Simulation summary

Crystal  Case  Functional  Remark  Mean Br-Au ICOHP (added Br bonded to 2 Au) [eV]  Mean Br-Au bond order ICOBI (added Br bonded to 2 Au)
Br/Au(100) with 11.9 Br atoms nm⁻² adsorbed on the originally clean surface  lateral cell area of 1.34 nm²  r²SCAN+rVV10  a rebuilt layer, which a real surface needn't reach; from a provisional projection  -1.69  0.30